First-principles data

Within optB88-vdW//rev-vdW-DF2, (CH3)3CNH2 on Mo(321) (remark: the same calculation in rev-vdW-DF2 missed its lab check on binding energies) is found to have a harmonic ΔG_ads at 200 °C, 10 Pa of -0.26 eV, a harmonic ΔG_ads at 300 °C, 10 Pa of 0.01 eV and a harmonic ΔG_ads at 400 °C, 10 Pa of 0.27 eV.
MoF6 adsorbed on Si-terminated Mo3Si(110) was studied in optB88-vdW//rev-vdW-DF2 (remark: the same calculation in rev-vdW-DF2 missed its lab check on binding energies), where its harmonic ΔG_ads at 200 °C, 10 Pa equals -1.08 eV, its harmonic ΔG_ads at 300 °C, 10 Pa equals -0.85 eV and its harmonic ΔG_ads at 400 °C, 10 Pa equals -0.63 eV.
Within rev-vdW-DF2, cyclo-[CH2CH2CH2CH2CH2] on Al-terminated RuAl(100) (remark: this method missed its lab check on binding energies) is found to have a harmonic ΔG_ads at 200 °C, 10 Pa of 0.71 eV, a harmonic ΔG_ads at 300 °C, 10 Pa of 0.94 eV and a harmonic ΔG_ads at 400 °C, 10 Pa of 1.17 eV.
Within r²SCAN+rVV10//rev-vdW-DF2, CF2O adsorbed on Rh(211) (remark: the same calculation in rev-vdW-DF2 missed its lab check on binding energies; some starts fell apart, so it may be short-lived; the slab's lower magnetic state isn't used) is found to have a harmonic ΔG_ads at 200 °C, 10 Pa of 0.12 eV, a harmonic ΔG_ads at 300 °C, 10 Pa of 0.38 eV and a harmonic ΔG_ads at 400 °C, 10 Pa of 0.64 eV.
SiCl3OC(CH3)(CHC(CH3)(O)) adsorbed on Si-terminated IrSi(011) (axes b < a < c) was studied in optB88-vdW//rev-vdW-DF2 (remark: the same calculation in rev-vdW-DF2 missed its lab check on binding energies; a lower, chelated state may have been missed), where its harmonic ΔG_ads at 200 °C, 10 Pa equals -0.83 eV, its harmonic ΔG_ads at 300 °C, 10 Pa equals -0.52 eV and its harmonic ΔG_ads at 400 °C, 10 Pa equals -0.21 eV.
Within RPBE//rev-vdW-DF2, ZrI4 adsorbed on Si-terminated ZrSi2(021) (axes c < a < b) (remark: the same calculation in rev-vdW-DF2 missed its lab check on binding energies; some starts fell apart, so it may be short-lived) is found to have a harmonic ΔG_ads at 200 °C, 10 Pa of 0.78 eV, a harmonic ΔG_ads at 300 °C, 10 Pa of 1.06 eV and a harmonic ΔG_ads at 400 °C, 10 Pa of 1.33 eV.
Within r²SCAN+rVV10//rev-vdW-DF2, O2 on Ir(111) (remark: the same calculation in rev-vdW-DF2 missed its lab check on binding energies) is found to have a harmonic ΔG_ads at 200 °C, 10 Pa of -0.31 eV, a harmonic ΔG_ads at 300 °C, 10 Pa of -0.06 eV and a harmonic ΔG_ads at 400 °C, 10 Pa of 0.18 eV.
Within optB88-vdW//rev-vdW-DF2, adsorbed AlClF2 on Al-terminated Al3Ta(110) (remark: the same calculation in rev-vdW-DF2 missed its lab check on binding energies) is found to have a harmonic ΔG_ads at 200 °C, 10 Pa of -1.13 eV, a harmonic ΔG_ads at 300 °C, 10 Pa of -0.87 eV and a harmonic ΔG_ads at 400 °C, 10 Pa of -0.61 eV.
Within rev-vdW-DF2, NHNH adsorbed on the N/Ti termination of TiN(100) (remark: this method missed its lab check on binding energies) is found to have a harmonic ΔG_ads at 200 °C, 10 Pa of -0.76 eV, a harmonic ΔG_ads at 300 °C, 10 Pa of -0.50 eV and a harmonic ΔG_ads at 400 °C, 10 Pa of -0.25 eV.
Within r²SCAN+rVV10//rev-vdW-DF2, SiI3N(CH3)2 bound to the silicon-terminated (10-11) face of hexagonal-phase MoSi2 (remark: the same calculation in rev-vdW-DF2 missed its lab check on binding energies) is found to have a harmonic ΔG_ads at 200 °C, 10 Pa of 0.60 eV, a harmonic ΔG_ads at 300 °C, 10 Pa of 0.89 eV and a harmonic ΔG_ads at 400 °C, 10 Pa of 1.18 eV.
Within optB88-vdW//rev-vdW-DF2, BCl3 on Ni(111) (remark: the same calculation in rev-vdW-DF2 missed its lab check on binding energies) is found to have a harmonic ΔG_ads at 200 °C, 10 Pa of 0.11 eV, a harmonic ΔG_ads at 300 °C, 10 Pa of 0.35 eV and a harmonic ΔG_ads at 400 °C, 10 Pa of 0.59 eV.
Within optB88-vdW//rev-vdW-DF2, C2H2 adsorbed on the Al/Co termination of CoAl(110) (remark: the same calculation in rev-vdW-DF2 missed its lab check on binding energies) is found to have a harmonic ΔG_ads at 200 °C, 10 Pa of -1.64 eV, a harmonic ΔG_ads at 300 °C, 10 Pa of -1.38 eV and a harmonic ΔG_ads at 400 °C, 10 Pa of -1.13 eV.
Within r²SCAN+rVV10//rev-vdW-DF2, Al(CH3CH(CH2)CH3)2(acac) adsorbed on Al-terminated θ-CuAl2(001) (acac: acetylacetonate) (remark: the same calculation in rev-vdW-DF2 missed its lab check on binding energies) is found to have a harmonic ΔG_ads at 200 °C, 10 Pa of -0.38 eV, a harmonic ΔG_ads at 300 °C, 10 Pa of -0.03 eV and a harmonic ΔG_ads at 400 °C, 10 Pa of 0.32 eV.
RuO3 on Ru(10-15) was studied in rev-vdW-DF2 (remark: this method missed its lab check on binding energies), where its harmonic ΔG_ads at 200 °C, 10 Pa equals -4.94 eV, its harmonic ΔG_ads at 300 °C, 10 Pa equals -4.65 eV and its harmonic ΔG_ads at 400 °C, 10 Pa equals -4.36 eV.
Within r²SCAN+rVV10//rev-vdW-DF2, Ti(CH3)Cl3 on Si-terminated C54-TiSi2(111) (remark: the same calculation in rev-vdW-DF2 missed its lab check on binding energies; some starts fell apart, so it may be short-lived) is found to have a harmonic ΔG_ads at 200 °C, 10 Pa of 0.33 eV, a harmonic ΔG_ads at 300 °C, 10 Pa of 0.61 eV and a harmonic ΔG_ads at 400 °C, 10 Pa of 0.88 eV.
SiH2Cl2 adsorbed on the Co/Si termination of CoSi(100) was studied in optB88-vdW//rev-vdW-DF2 (remark: the same calculation in rev-vdW-DF2 missed its lab check on binding energies; some starts fell apart, so it may be short-lived), where its harmonic ΔG_ads at 200 °C, 10 Pa equals -0.33 eV, its harmonic ΔG_ads at 300 °C, 10 Pa equals -0.07 eV and its harmonic ΔG_ads at 400 °C, 10 Pa equals 0.18 eV.
NiCp(NO) adsorbed on Ni/Si-terminated NiSi(111) was studied in RPBE//rev-vdW-DF2 (remark: the same calculation in rev-vdW-DF2 missed its lab check on binding energies), where its harmonic ΔG_ads at 200 °C, 10 Pa equals 0.01 eV, its harmonic ΔG_ads at 300 °C, 10 Pa equals 0.29 eV and its harmonic ΔG_ads at 400 °C, 10 Pa equals 0.56 eV.
CH3CCC(CH3)O adsorbed on Al/Rh-terminated RhAl(110) was studied in RPBE//rev-vdW-DF2 (remark: the same calculation in rev-vdW-DF2 missed its lab check on binding energies), where its harmonic ΔG_ads at 200 °C, 10 Pa equals 0.08 eV, its harmonic ΔG_ads at 300 °C, 10 Pa equals 0.39 eV and its harmonic ΔG_ads at 400 °C, 10 Pa equals 0.70 eV.
Within optB88-vdW//rev-vdW-DF2, adsorbed HCl on Si-terminated CoSi2(111) (remark: the same calculation in rev-vdW-DF2 missed its lab check on binding energies) is found to have a harmonic ΔG_ads at 200 °C, 10 Pa of 0.70 eV, a harmonic ΔG_ads at 300 °C, 10 Pa of 0.90 eV and a harmonic ΔG_ads at 400 °C, 10 Pa of 1.09 eV.
Within r²SCAN+rVV10//rev-vdW-DF2, CH2NH/γ-TiAl(110) (Al-terminated) (remark: the same calculation in rev-vdW-DF2 missed its lab check on binding energies; the slab's lower magnetic state isn't used) is found to have a harmonic ΔG_ads at 200 °C, 10 Pa of -0.44 eV, a harmonic ΔG_ads at 300 °C, 10 Pa of -0.16 eV and a harmonic ΔG_ads at 400 °C, 10 Pa of 0.11 eV.
WO2 adsorbate on the silicon-terminated (112) face of tetragonal-phase WSi2 was studied in RPBE//rev-vdW-DF2 (remark: the same calculation in rev-vdW-DF2 missed its lab check on binding energies; the surface itself rearranges), where its harmonic ΔG_ads at 200 °C, 10 Pa equals -3.48 eV, its harmonic ΔG_ads at 300 °C, 10 Pa equals -3.20 eV and its harmonic ΔG_ads at 400 °C, 10 Pa equals -2.92 eV.
Within r²SCAN+rVV10//rev-vdW-DF2, AlClI2 adsorbed on Al/Sc-terminated Al3Sc(111) (remark: the same calculation in rev-vdW-DF2 missed its lab check on binding energies) is found to have a harmonic ΔG_ads at 200 °C, 10 Pa of -1.01 eV, a harmonic ΔG_ads at 300 °C, 10 Pa of -0.75 eV and a harmonic ΔG_ads at 400 °C, 10 Pa of -0.49 eV.
Within optB88-vdW//rev-vdW-DF2, CO adsorbed on Mo/N-terminated β-Mo2N(001) (remark: the same calculation in rev-vdW-DF2 missed its lab check on binding energies) is found to have a harmonic ΔG_ads at 200 °C, 10 Pa of -0.75 eV, a harmonic ΔG_ads at 300 °C, 10 Pa of -0.51 eV and a harmonic ΔG_ads at 400 °C, 10 Pa of -0.27 eV.
Within rev-vdW-DF2, AlI3 adsorbed on the Al/Ir termination of IrAl(110) (remark: this method missed its lab check on binding energies) is found to have a harmonic ΔG_ads at 200 °C, 10 Pa of -1.89 eV, a harmonic ΔG_ads at 300 °C, 10 Pa of -1.62 eV and a harmonic ΔG_ads at 400 °C, 10 Pa of -1.35 eV.